Calculations on TaCl5* + SiI3* -> TaCl4* + SiClI3* on Si-terminated TaSi2 (10-12) with rev-vdW-DF2 (remark: further bonds break past the saddle) yield a breaking Ta-Cl bond distance at the TS of 3.14 angstrom, a d(Cl–Si) at the transition state for the incipient bond of 2.64 angstrom, a ν_imag of the transition state (magnitude, slab frozen) of 147 cm^-1, a net QTAIM charge on the adsorbate in the transition state of -1.39 e and a ZPVE correction to the forward barrier height of -0.01 eV.